Formula; Symmetry; System; Method; Remark; Result
GaInSe₂; R3m; ε_biax = -2.4% in the (0001) plane, all other strains zero; PBE+D3(BJ); -; "average nearest-neighbor distance ⟨dNN⟩ 2.547 Å; shortest In–neighbor distance in the first coordination shell 2.609 Å; first-shell In bond distance (max.) 2.612 Å"
TiSSe; -; sheet; DFT-PBE; -; "average nearest-neighbor distance ⟨dNN⟩ 2.488 Å; z_max − z_min of the atomic positions 3.119 Å; a 3.418 Å; ⟨dNN⟩ (Ti site, 6-fold coordination) 2.518 Å"
Al2B4N5P; Cm; +1.6% biaxial strain in the (001) plane, other dimensions held; rev-vdW-DF2; -; "average nearest-neighbor distance ⟨dNN⟩ 1.587 Å; shortest P–neighbor distance in the first coordination shell 1.860 Å; first-shell P bond distance (max.) 1.996 Å"
HfZr3Cu2; P2/m; +3% shear strain between [001] and [010]; DFT-PBE; -; "average nearest-neighbor distance ⟨dNN⟩ 2.826 Å; shortest Cu–neighbor distance in the first coordination shell 2.810 Å; first-shell Cu bond distance (max.) 3.264 Å"
tantalum dioxide (TaO₂); -; two-dimensional crystal; DFT-PBE; -; "average nearest-neighbor distance ⟨dNN⟩ 2.088 Å; z_max − z_min of the atomic positions 2.367 Å; a 2.979 Å; ⟨dNN⟩ (O site, 3-fold coordination) 2.088 Å"
YGa2; P6/mmm; on the lattice of LaGa2; DFT-PBEsol; -; "average nearest-neighbor distance ⟨dNN⟩ 2.755 Å; ⟨dNN⟩ (Y site, 12-fold coordination) 3.305 Å"
Al4As3Sb; Amm2; -; DFT-PBEsol; doubtful; "average nearest-neighbor distance ⟨dNN⟩ 2.487 Å; b lattice parameter 8.214 Å; c lattice constant 11.60 Å"
defect chalcopyrite cadmium gallium selenide; -; ε_biax = +4.5% in the (001) plane, all other strains zero; DFT-r2SCAN; -; "average nearest-neighbor distance ⟨dNN⟩ 2.485 Å; shortest Ga–neighbor distance in the first coordination shell 2.443 Å; first-shell Ga bond distance (max.) 2.457 Å"
Ru8SiGe3; P-6m2; on the lattice of Co8SiGe3; DFT-PBE; -; "average nearest-neighbor distance ⟨dNN⟩ 2.354 Å; average distance from the Ru site to the atoms in its nearest-neighbour shell 2.553 Å"
Al₂GaInO₆; R3; +3% [112̄0] uniaxial strain, lateral dimensions fixed; DFT-PBEsol; -; "average nearest-neighbor distance ⟨dNN⟩ 1.927 Å; shortest Al–neighbor distance in the first coordination shell 1.884 Å; first-shell Al bond distance (max.) 2.038 Å"
Pd2Mg3; P-3m1; on the lattice of Pd2In3; DFT-PBEsol; -; "average nearest-neighbor distance ⟨dNN⟩ 2.717 Å; average distance from the Mg site to the atoms in its nearest-neighbour shell 2.952 Å"
Al₄LuNa; Pm; in the NaScAl₄ lattice; DFT-PBEsol; -; "average nearest-neighbor distance ⟨dNN⟩ 2.822 Å; ⟨dNN⟩ (Lu site, 14-fold coordination) 3.159 Å"
Ga4PAs3; I-42m; on the lattice of In4PAs3; DFT-PBE; -; "average nearest-neighbor distance ⟨dNN⟩ 2.624 Å; ⟨dNN⟩ (Ga site, 4-fold coordination) 2.655 Å"
ZnPbTe₂; R3̄m; in the SnZnTe₂ lattice; DFT-PBE; -; "average nearest-neighbor distance ⟨dNN⟩ 2.971 Å; ⟨dNN⟩ (Pb site, 6-fold coordination) 3.199 Å"
GaAl5Sb6; Pm; +2.25% shear strain between [010] and [100]; DFT-PBEsol; -; "average nearest-neighbor distance ⟨dNN⟩ 2.658 Å; shortest Sb–neighbor distance in the first coordination shell 2.651 Å; first-shell Sb bond distance (max.) 2.681 Å"
PbHgAuAs₂; Cm; in the AuHgPbP₂ lattice; DFT-PBEsol; -; "average nearest-neighbor distance ⟨dNN⟩ 2.589 Å; average distance from the As site to the atoms in its nearest-neighbour shell 2.457 Å"